Crystal  Case  Method  Remark  ΔE relative to wurtzite [meV per formula unit]
zinc blende Al0.75Sc0.25N doped with 16.7% In on the cation sites  relaxed lattice parameters and positions (zero stress), one Al28Sc12In8N48 SQS, no configurational averaging  PBEsol  not checked against measurements  73.2
zb-Al0.75Sc0.25N:Ge with Ge on 12.5% of cation sites and compensating cation vacancies on 4.17%  relaxed lattice parameters and positions (zero stress), one Al28Sc12Ge6N48 SQS, no configurational averaging  PBEsol  not checked against measurements  85.8
zinc blende GaN with O on 12.5% of the anion sites and compensating vacancies on 4.17% of the cation sites  stress-free, Ga46N42O6 cell  r²SCAN  not checked against measurements  22.9
Al0.75Sc0.25N in the flat-layer P6_3/mmc-type hexagonal structure (planarity imposed), cation sites 18.8% occupied by Ge and 6.25% vacant for charge neutrality  relaxed lattice parameters and positions (zero stress), one Al24Sc12Ge9N48 SQS, no configurational averaging  PBEsol  not checked against measurements  120.7